DFT results

Ti3AuH3 (space group Pm-3n, No. 223), Bi incorporated on the Ti sublattice (Bi_Ti), 1 in every 12 substituted / r2SCAN / ΔE_sub: 3.08 eV
La2W2O9 (space group P-1), Eu substituting for La (site 1 of 2), 1 in 4 / r2SCAN (remark: doubtful: it includes the strain energy of another functional's geometry) / ΔE_sub: 2.17 eV